SnPd$_6$Ba$_2$B (space group R$\bar{3}$m) / r2SCAN / quadrupole coupling size (Pd): 92.8 MHz / highest NQR line (Pd): 26.7 MHz / field gradient Vzz (Sn): -18.8 ×10²¹ V/m² / field gradient's asymmetry (Sn): 0.00 / field gradient Vzz (B): 0.21 ×10²¹ V/m² / field gradient's asymmetry (B): 0.00
ZnRh$_3$La$_2$Ge$_4$ (space group P$\bar{4}$m2) / r2SCAN / quadrupole coupling size (Zn): 2.27 MHz / highest NQR line (Zn): 0.682 MHz
CoCaTeO$_6$ (space group C2) / r2SCAN+U / quadrupole coupling size (Co): 171 MHz / highest NQR line (Co): 36.6 MHz / field gradient Vzz (Te): 7.19 ×10²¹ V/m² / field gradient's asymmetry (Te): 0.17
C$_2$H$_{20}$CuLi$_2$N$_6$O$_{22}$P$_6$ (space group P$\bar{1}$) / r2SCAN+U+rVV10 / quadrupole coupling size (Cu): 120 MHz / highest NQR line (Cu): 67.8 MHz / field gradient Vzz (C): 2.78 ×10²¹ V/m² / field gradient's asymmetry (C): 0.06
InSrSi (space group C2/m) / r2SCAN / quadrupole coupling size (In): 142 MHz / highest NQR line (In): 23.7 MHz / field gradient Vzz (Si): -2.99 ×10²¹ V/m² / field gradient's asymmetry (Si): 0.19
NbCaSr$_2$O$_6$ (space group C2/m) / r2SCAN / quadrupole coupling size (Ca): 1.36 MHz / highest NQR line (Ca): 0.286 MHz / field gradient Vzz (Nb): -2.00 ×10²¹ V/m² / field gradient's asymmetry (Nb): 0.02 / quadrupole coupling size (Nb): 15.5 MHz / highest NQR line (Nb): 2.58 MHz
Cs$_2$SF$_6$ (space group P$\bar{3}$m1) / r2SCAN / quadrupole coupling size (S): 0.090 MHz / highest NQR line (S): 0.045 MHz / field gradient Vzz (F): 15.8 ×10²¹ V/m² / field gradient's asymmetry (F): 0.04
Cu$_4$MgLa$_2$Si$_3$ (space group P$\bar{4}$m2) / r2SCAN / quadrupole coupling size (Mg): 1.13 MHz / highest NQR line (Mg): 0.338 MHz